PBEsol on HSE06 geometries run on monoclinic HfO2 (#14), (H_i–Ta_Hf) defect complex, charge -1, spin 1/2, about C1 symmetry, nucleus: O with 3 Hf at 2.08 to 2.24 Å, 1 H at 2.16 Å and 1 Ta at 2.17 Å, 2.17 Å from the atom with the most spin finished: isotropic hyperfine interaction with the oxygen-17 nucleus = 2.73 MHz, electron–nuclear dipolar coupling constant T for ¹⁷O (A∥ = A_iso + 2T) = -3.05 MHz, C_Q(¹⁷O) = -1.47 MHz, atomic spin population (Voronoi partitioning) = 0.033 electrons
r2SCAN on HSE06 geometries run on alpha-Al2O3 (#167), Pt_Al, charge -2, spin 1/2, about C1 symmetry, nucleus: O with 3 Al at 1.76 to 1.89 Å and 1 Pt at 2.02 Å, 2.02 Å from the atom with the most spin (remark: this charge is never the stable one; in a test radical the isotropic part was over 25% off the all-electron value) finished: isotropic hyperfine interaction with the oxygen-17 nucleus = -8.43 MHz, electron–nuclear dipolar coupling constant T for ¹⁷O (A∥ = A_iso + 2T) = -6.32 MHz